Compound; Symmetry; Functional; Calculated band gap [eV]
Zn2Cd2SeTe3; No. 5; r2SCAN0; 2.57